When Mg(IO$_3$)$_2$ in P3, No. 143 (scheme: MBD-FI, parts: layers) is calculated with HSE06+MBD-FI (on r2SCAN+rVV10's structures), the HSE06+MBD-FI exfoliation energy is 59.3 meV Å⁻².
When CrGeTe3 in R-3 (scheme: MBD-FI, parts: layers) is calculated with HSE06+MBD-FI (on r2SCAN+rVV10's structures), the HSE06+MBD-FI exfoliation energy is 16.43 meV Å⁻².